DFT results

| formula | space group | theory | real part of the dielectric constant at a wavelength of 633 nm | ε2 at 633 nm |
|---|---|---|---|---|
| GaSnSe | R3̄m | r²SCAN+rVV10 | 11 | 5.0 |
| Pt₇Cu₃ | C2/m | r²SCAN | -19 | 23 |
| CoSbTe | Pmn2₁ | r²SCAN | 18 | 23 |
| AgSnNb₂S₄ | P3̄m1 | r²SCAN | 4.0 | 11 |